{"compound": "NiSn(BO3)2", "space_group": "No. 148", "method": "r2SCAN+U", "density [g/cm³]": 5.17, "energy above competing phases [meV/atom]": -30}
{"compound": "Ta3O6N", "space_group": "No. 8", "method": "r2SCAN", "density [g/cm³]": 7.89, "energy above competing phases [meV/atom]": 9, "cohesive energy [eV/atom]": 7.38}
{"compound": "rhombohedral lanthanum gallate", "space_group": "No. 167", "measured": "LaGaO3 (perovskite, Pnma): density = 7.208 g/cm³ (from unit-cell volume)", "method": "r2SCAN+rVV10", "density [g/cm³]": 7.29, "energy above competing phases [meV/atom]": -44, "cohesive energy [eV/atom]": 6.21}
{"compound": "KAuCd2", "space_group": "No. 63", "method": "r2SCAN", "density [g/cm³]": 7.34, "energy above competing phases [meV/atom]": 8, "cohesive energy [eV/atom]": 1.85, "states at Fermi level [per eV per atom]": 0.30}
{"compound": "NdNi2Ge2", "space_group": "I4/mmm", "method": "r2SCAN", "density [g/cm³]": 8.11, "energy above competing phases [meV/atom]": -47, "states at Fermi level [per eV per atom]": 0.66}
{"compound": "Hf2Mo3Si4", "space_group": "No. 62", "method": "r2SCAN", "density [g/cm³]": 9.09, "energy above competing phases [meV/atom]": -34, "cohesive energy [eV/atom]": 6.05, "states at Fermi level [per eV per atom]": 0.48}
{"compound": "Ne63Li", "space_group": "No. 225", "method": "rev-vdW-DF2", "density [g/cm³]": 1.39, "energy above competing phases [meV/atom]": 26}
{"compound": "Zr2Ti3Ge4", "space_group": "No. 14", "method": "r2SCAN", "density [g/cm³]": 6.67, "energy above competing phases [meV/atom]": -81, "cohesive energy [eV/atom]": 5.44, "states at Fermi level [per eV per atom]": 0.61}
{"compound": "BaMg15Se8S8", "space_group": "No. 42", "system": "nonmagnetic calculation", "method": "r2SCANh", "density [g/cm³]": 2.85}
{"compound": "KAg4Te3", "space_group": "No. 123", "method": "r2SCAN", "density [g/cm³]": 6.39, "energy above competing phases [meV/atom]": 21, "cohesive energy [eV/atom]": 2.74, "states at Fermi level [per eV per atom]": 0.32}
{"compound": "full-Heusler Co2MnAl", "method": "r2SCAN", "density [g/cm³]": 7.33, "energy above competing phases [meV/atom]": 7, "cohesive energy [eV/atom]": 4.41, "states at Fermi level [per eV per atom]": 0.41}
{"compound": "Cu6Mn9O20", "space_group": "No. 2", "method": "r2SCAN+U", "density [g/cm³]": 5.45, "energy above competing phases [meV/atom]": 22}
{"compound": "CaIn2I8", "space_group": "No. 12", "method": "r2SCAN+rVV10", "density [g/cm³]": 4.49, "energy above competing phases [meV/atom]": 30, "cohesive energy [eV/atom]": 2.66}
{"compound": "ZrRh2Cu", "space_group": "No. 123", "method": "r2SCAN", "density [g/cm³]": 10.15, "energy above competing phases [meV/atom]": -32, "cohesive energy [eV/atom]": 5.77, "states at Fermi level [per eV per atom]": 0.72}
{"compound": "TlNb6Se8", "space_group": "No. 147", "method": "r2SCAN+rVV10", "density [g/cm³]": 7.53, "energy above competing phases [meV/atom]": -5, "cohesive energy [eV/atom]": 5.30, "states at Fermi level [per eV per atom]": 0.23}
{"compound": "LiPbI3", "space_group": "P-3", "method": "r2SCAN", "density [g/cm³]": 5.16, "cohesive energy [eV/atom]": 2.62}
{"compound": "TmCuSe2", "space_group": "No. 156", "measured": "TmCuSe2 (trigonal, P-3): density = 7.14 g/cm³ (X-ray)", "method": "r2SCAN+rVV10", "density [g/cm³]": 7.34, "energy above competing phases [meV/atom]": 8}
{"compound": "Ru2Ir", "space_group": "No. 63", "method": "r2SCAN", "density [g/cm³]": 15.92, "energy above competing phases [meV/atom]": -1, "cohesive energy [eV/atom]": 6.61, "states at Fermi level [per eV per atom]": 0.78}
{"compound": "Ag6HgSiSe6", "space_group": "Pmn21", "measured": "Ag6HgSiSe6 (γ, orthorhombic): density = 6.929 g/cm³ (X-ray density)", "method": "r2SCAN+rVV10", "density [g/cm³]": 7.02, "energy above competing phases [meV/atom]": 16, "cohesive energy [eV/atom]": 3.15}
{"compound": "double perovskite Sr2HoTaO6", "method": "PBEsol", "density [g/cm³]": 7.42}
{"compound": "chalcopyrite lithium indium telluride", "space_group": "No. 122", "system": "nonmagnetic calculation", "measured": "LiInTe2 (tetragonal, I-42d): density = 4.87 g/cm³", "method": "r2SCAN+rVV10", "density [g/cm³]": 4.79, "cohesive energy [eV/atom]": 3.07}
{"compound": "Pb8Zr7VO24", "space_group": "No. 221", "method": "r2SCANh", "density [g/cm³]": 8.12, "energy above competing phases [meV/atom]": 108}
{"compound": "Co5Al3", "space_group": "No. 65", "method": "PBEsol", "density [g/cm³]": 7.04, "energy above competing phases [meV/atom]": 71, "states at Fermi level [per eV per atom]": 1.21}
{"compound": "Na5H7Se4O18", "space_group": "No. 2", "method": "r2SCAN", "density [g/cm³]": 3.02, "energy above competing phases [meV/atom]": -2, "cohesive energy [eV/atom]": 3.64}